[DFT (r2SCAN)] rhombohedral C5 Sb1 Ti6 [R3m]: atomic volume = 11.7 A^3/atom
[DFT (r2SCAN)] Pt3Au [R3m], (0001) surface, slab: large: ΔE_CO* (r2SCAN) = -1.86 eV, ΔE_SH* (r2SCAN) = -0.72 eV, adsorption energy of CO relative to that of SH at the r²SCAN level = -1.14 eV
[hybrid DFT (HSE06)] cubic In1 O6 Tl3 [Ia-3]: calculated E_g (direct) = 0.86 eV, calculated band gap including spin-orbit coupling = 0.82 eV, crystallographic density D_x = 9.62 g/cc, energy relative to competing phases = 0 meV per atom
[r²SCAN+rVV10] orthorhombic I2 O3 Pb4 [Pbam]: crystallographic density D_x = 7.66 g/cc, energy relative to competing phases = 41 meV per atom, cohesive energy per atom = 3.75 eV atom⁻¹
[DFT (r2SCAN)] orthorhombic Au8 Ba3 Pt7 (021) surface [Cmmm]: E_surf = 1.13 J/m^2
[DFT (r2SCAN)] orthorhombic B1 Ge1 Li1 O5 Zn1 [Pbam]: shear modulus = 75 GPa, modulus of elasticity = 194 GPa
[HSE06 with spin-orbit coupling] orthorhombic As2 Be1 Ge1 Si2 [Cmc2_1]: calculated energy gap = 1.16 eV
[hybrid DFT (HSE06)] tetragonal H2 Mg1 S2 Sr2 [I4/mmm]: calculated energy gap = 3.72 eV
[DFT (r2SCAN)] PaRu2Ge2 [I4/mmm]: formation energy = -0.60 eV atom⁻¹
[hybrid DFT (HSE06)] orthorhombic Cs1 Gd1 Se3 Zn1 [Cmcm]: calculated E_g (direct) = 3.09 eV, calculated band gap including spin-orbit coupling = 2.89 eV
[DFT (r2SCAN)] triclinic B2 Pt13 [P-1]: atomic volume = 15.2 A^3/atom
[DFT (r2SCAN)] orthorhombic Pd5 Tl3 [Pbcm]: crystallographic density D_x = 12.78 g/cc, energy relative to competing phases = 42 meV per atom, cohesive energy per atom = 3.57 eV atom⁻¹, D(E_F) = 0.37 per eV per atom